Computed values

| Compound | System | Method | Remark | Bond dissociation enthalpy at 298 K [kJ/mol] |
|---|---|---|---|---|
| gas-phase reaction BMe2(dmae) → BMe2 + dmae | dmae: 2-dimethylaminoethoxo | ωB97M-V//PBE0-D3(BJ) in PySCF | not checked against measurements | 584.4 |